CsRbBi2S4 (C2) by DFT (PBEsol) => heat of formation -0.74 eV/atom
ordered Ta₀.₅Nb₀.₅C (P4/nmm) by DFT (r2SCAN) => heat of formation -0.72 eV/atom
As₂BaIr₂ (I4/mmm) by r2SCAN+rVV10+SOC (remark: doubtful: it includes the strain energy of another functional's geometry) => heat of formation -0.72 eV/atom
InGaAl6Sb8 (Cm) by DFT-LDA (remark: doubtful: it includes the strain energy of another functional's geometry) => heat of formation -0.13 eV/atom
BiMgPSr₂ (Cmc2₁) by DFT (PBEsol) => heat of formation -0.92 eV/atom
Al₂Ga₃InN₆ (Pmm2) by DFT (PBEsol) => heat of formation -0.74 eV/atom
C₂In₂TaTi₃ (P3m1) by vdW-DF3-opt1 (remark: doubtful: it includes the strain energy of another functional's geometry) => heat of formation -0.71 eV/atom
KLi₂Sb (Pmmn) by AM05 => heat of formation -0.53 eV/atom
ordered In₀.₆Ga₀.₄As₀.₈Sb₀.₂ (R3m) by DFT-LDA (remark: doubtful: it includes the strain energy of another functional's geometry) => heat of formation -0.16 eV/atom
Cu₃NiPt₂ (I4₁/amd) by r2SCAN+rVV10 => heat of formation -0.09 eV/atom
Y2VIrRh2 (C2/m) by LAK (remark: doubtful: it includes the strain energy of another functional's geometry) => heat of formation -0.79 eV/atom
Al₃AsSb₂ (I4̄m2) by PET-OMAD-S (machine-learned potential) => heat of formation -0.20 eV/atom
Mg4Pd5Cu (P4/mmm) by optB88-vdW (remark: doubtful: it includes the strain energy of another functional's geometry) => heat of formation -0.61 eV/atom
Ca₄NPd₂ (I4/mmm) by vdW-DF2 (remark: doubtful: it includes the strain energy of another functional's geometry) => heat of formation -0.87 eV/atom
Au2AgPd7Sn2 (Cm) by MS-PBEl (remark: doubtful: it includes the strain energy of another functional's geometry) => heat of formation -0.29 eV/atom
BiSb₄Sc₃Se₆Te₆ (Pm) by MS0 (remark: doubtful: it includes the strain energy of another functional's geometry) => heat of formation -0.69 eV/atom
Sc6IrAs2 (P-62m) by BEEF-vdW (remark: doubtful: it includes the strain energy of another functional's geometry) => heat of formation -0.87 eV/atom
PdPt₂Se₅Te (Cm) by HSE06+D3(BJ) => heat of formation -0.43 eV/atom
LaPd5Ag2 (I4/mmm) by AM05 (remark: doubtful: it includes the strain energy of another functional's geometry) => heat of formation -0.37 eV/atom
ordered Si₂Se₀.₂₅S₀.₇₅ (Cm) by rev-vdW-DF2 (remark: doubtful: it relaxed to a cell whose proportions differ from the given one's by over 8%) => heat of formation -0.25 eV/atom
AlLa₂Si (P2₁/m) by DFT-LDA (remark: doubtful: it includes the strain energy of another functional's geometry) => heat of formation -0.55 eV/atom
ordered Zr₀.₇₅Ti₀.₂₅PtPd₂ (I4/mmm) by PET-OMAD-S (machine-learned potential) => heat of formation -0.89 eV/atom
RhTi₇ (Immm) by DFT (r2SCAN) => heat of formation -0.22 eV/atom
BaFLaS₂ (P4/nmm) by r2SCAN+SOC => heat of formation -2.96 eV/atom